First-principles data

r²SCAN+rVV10 run on MnFrSe2 (space group C2/c, #15) finished: splitting between the top valence band and the next same-spin band = 0.02 eV
r²SCAN+U run on RbFeS2O8 (space group P-3, #147) finished: splitting between the top valence band and the next same-spin band = 0.00 eV
DFT-r2SCAN run on CuCaO2 (space group P2_1/m, #11) finished: splitting between the top valence band and the next same-spin band = 0.05 eV
r²SCAN+U run on Mn2SrBaO6 (space group P6_3/mmc, #194) finished: splitting between the top valence band and the next same-spin band = 0.16 eV